DFT results

PBE activation and segregation energies in a Korhonen-type stress, solute and void model gives Cu–Ti alloy (Ti content: 0.072%, crystallite size: 120 nm, grain boundary type: Σ5(100) twist) a log10 of the lifetime in hours of 2.34.

PBE with saddles predicts that TiN (2 nm) with Cl at the Σ5(310) GBs has a log10 of the lifetime in hours of 7.96, a solution energy of copper of 1.66 eV, a migration barrier of copper of 0.529 eV and a boundary energy of -0.734 J/m².

PBE activation and segregation energies in a Korhonen-type stress, solute and void model gives a polycrystal of Cu + 0.17% Nb with 60 nm grains separated by Σ5(310) boundaries a log10 of the lifetime in hours of 6.19.

PBE activation and segregation energies in a Korhonen-type stress, solute and void model gives a polycrystal of Cu + 0.41% Zr with 30 nm grains separated by Σ5(310) boundaries a log10 of the lifetime in hours of 6.26.